DFT results

Task: estimate the r2SCAN meta-GGA result for GdBaO2 (R-3m, no. 166).
Answer: energy of formation -3.0 eV per atom

Task: estimate the r2SCAN meta-GGA result for Ga8WHf7Ge8 (Pm, no. 6).
Answer: density 10.29 g/cm³, energy above competing phases 56 meV/atom, cohesive energy 4.85 eV/atom and states at Fermi level 0.32 per eV per atom